| Compound | Symmetry | Functional | Mean interatomic distance between potassium and its 11 nearest neighbouring atoms [Å] |
|---|---|---|---|
| KRbSiF<sub>2</sub>Cl<sub>4</sub> | Cm, no. 8 | r²SCAN | 3.347 |
| KH<sub>2</sub>N | P2<sub>1</sub>/m, no. 11 | r²SCAN | 2.863 |